Simulation summary

According to PBEsol, CdY4Se7 (Cm) has a hole mass (harmonic mean over directions) of 0.520 m_e, a shear modulus (Hill average) of 29.80 GPa, a Young's modulus (Hill average) of 77.96 GPa, a Poisson's ratio (Hill average) of 0.308 and a longitudinal speed of sound in a polycrystal of 4.338 km/s.